First-principles data

Q: What does rev-vdW-DF2 give for NBN adsorbed on the Ru(10-15) surface?
A: The net Bader charge on the adsorbate is -1.19 e, the work function change on adsorption (one adsorbate per 1.35 nm²) is 0.13 eV and the highest harmonic wavenumber of the adsorbate is 1369 cm-1.

Q: What does r2SCAN+rVV10 give for phenol adsorbed on Si0.5Ge0.5(100)-(2×1), with one H on each dimer atom (molecular adsorbate, areal density 0.82 nm⁻²) (remark: one random arrangement of the alloy)?
A: The net Bader charge on the adsorbate is -0.01 e and the vacuum level shift on adsorption is 0.06 eV.

Q: What does r2SCAN+rVV10 give for acetylacetone (enol) adsorbed on bare anatase TiO2(101) (coverage 0.86 per nm², intact)?
A: The net Bader charge on the adsorbate is 0.06 e and the vacuum level shift on adsorption is -1.21 eV.

Q: What does r2SCAN+rVV10 give for amorphous Al<sub>2</sub>O<sub>3</sub> bearing 7.2 OH per nm², with adsorbed SiI<sub>4</sub> (molecular adsorbate, areal density 0.90 nm⁻²) (remark: one small patch, and a learned potential made the glass; the surface is metastable, as it has a lower form; at best metastable, as a reacted form is lower in r2SCAN+rVV10)?
A: The net Bader charge on the adsorbate is 0.08 e and the vacuum level shift on adsorption is 1.45 eV.

Task: estimate the r2SCAN+rVV10 result for HfCl<sub>4</sub> at the CH<sub>3</sub>-terminated Si(111) surface, one CH<sub>3</sub> per topmost Si (molecular adsorbate, areal density 0.87 nm⁻²).
Answer: net Bader charge on the adsorbate 0.00 e and vacuum level shift on adsorption 0.10 eV

Task: estimate the rev-vdW-DF2 result for Ti(CH3CH(CH3)O)(CH3C(CH3)O) adsorbed on N/Ti-terminated TiN(100).
Answer: net Bader charge on the adsorbate -0.29 e, work function change on adsorption (one adsorbate per 1.07 nm²) 0.34 eV and highest harmonic wavenumber of the adsorbate 3023 cm-1

Q: What does r2SCAN+rVV10 give for pyridine(ads) on the bare (111) facet of Pd (molecular adsorbate, areal density 0.95 nm⁻²)?
A: The net Bader charge on the adsorbate is -0.13 e and the work function change on adsorption is -0.84 eV.

Task: estimate the r2SCAN+rVV10 result for H<sub>2</sub>O adsorbed on aminated monoclinic HfO<sub>2</sub>(001), with 3.8 bridging NH<sub>2</sub> and 3.8 bridging OH per nm² (molecular adsorbate, areal density 0.95 nm⁻²) (remark: the surface is metastable, as it has a lower form; at best metastable, as a reacted form is lower in r2SCAN+rVV10).
Answer: net Bader charge on the adsorbate 0.01 e and vacuum level shift on adsorption -0.41 eV

Q: What does rev-vdW-DF2 give for Mo(OH)Cl<sub>4</sub> adsorbed on the Mo(321) surface (remark: some starts fell apart, so it may be short-lived)?
A: The net Bader charge on the adsorbate is -1.79 e, the work function change on adsorption (one adsorbate per 1.11 nm²) is 0.63 eV and the highest harmonic wavenumber of the adsorbate is 3364 cm-1.

Task: estimate the r2SCAN+rVV10 result for W(NtBu)2(NMe2)2 adsorbed on α-cristobalite SiO2(101) with 2.4 OSiMe3 and 2.4 OH per nm² (molecular adsorbate, areal density 0.61 nm⁻²) (remark: one of several forms of this termination).
Answer: net Bader charge on the adsorbate 0.02 e and vacuum level shift on adsorption 0.07 eV

Q: What does rev-vdW-DF2 give for C2H2 adsorbed on Ir(111) precovered with 3.9 C per nm² (1.03 nm² cell) (remark: the search may have missed a lower arrangement of the layer)?
A: The net Bader charge on the adsorbate is -0.23 e, the work function change on adsorption is -0.46 eV and the highest harmonic wavenumber of the adsorbate is 3054 cm-1.

Q: What does rev-vdW-DF2 give for CHCHCHCHCCHC adsorbed on Ni(111)?
A: The net Bader charge on the adsorbate is -1.10 e, the work function change on adsorption (one adsorbate per 0.85 nm²) is -1.05 eV and the highest harmonic wavenumber of the adsorbate is 3053 cm-1.

Task: estimate the r2SCAN+rVV10 result for Zr(NEtMe)4 adsorbed on bare W(110) (molecular adsorbate, areal density 0.67 nm⁻²).
Answer: net Bader charge on the adsorbate -0.39 e and work function change on adsorption -1.72 eV

Q: What does rev-vdW-DF2 give for CH<sub>3</sub>N(CH<sub>2</sub>)CH<sub>2</sub>C(CH<sub>2</sub>)O adsorbed on the Cu(111) surface?
A: The net Bader charge on the adsorbate is -0.74 e, the work function change on adsorption (one adsorbate per 0.9 nm²) is -1.17 eV and the highest harmonic wavenumber of the adsorbate is 3102 cm-1.

Q: What does rev-vdW-DF2 give for NH<sub>2</sub>NH(ads) on Rh(111) with an initial acetylacetonate coverage of 1.9 per nm² (1.57 nm² cell, acac: acetylacetonate)?
A: The net Bader charge on the adsorbate is -0.10 e, the work function change on adsorption is -0.32 eV and the highest harmonic wavenumber of the adsorbate is 3343 cm-1.

Q: What does r2SCAN+rVV10 give for aniline adsorbed on a free monolayer of WSe2 (coverage 0.66 per nm², intact)?
A: The net Bader charge on the adsorbate is 0.03 e and the vacuum level shift on adsorption is 0.06 eV.